We ran ωB97X-D3(BJ) on gaseous Si(OH)2(OMe)⁺ (singlet, cation of: dihydroxo(methoxo)silicon) and found that its shortest central atom–ligand distance d(Si–O) is 1.551 Å, its center-to-ligand d_max(Si–O) is 1.571 Å, its smallest ∠(O–Si–O) is 119 degrees and its widest O–Si–O angle is 121 degrees.

We ran r2SCAN on silica (space group P3_121) (α-quartz structure, uniaxial tension along [10-11], all other stress components relaxed) (remark: the indices depend on the axes' setting, which may be turned 180° about c from the usual one) and found that its shortest Si–O bond length at peak stress among bonds present in the unstrained crystal is 1.6 Å and its maximum Si–O bond length at peak stress (bonds as defined in the unstrained crystal) is 1.92 Å.

We ran ωB97X-D3(BJ) on gaseous Si(OH)2(OEt)2⁺ (doublet, cation of: diethoxydihydroxysilane) and found that its shortest central atom–ligand distance d(Si–O) is 1.588 Å, its center-to-ligand d_max(Si–O) is 1.776 Å, its smallest ∠(O–Si–O) is 99 degrees and its widest O–Si–O angle is 119 degrees.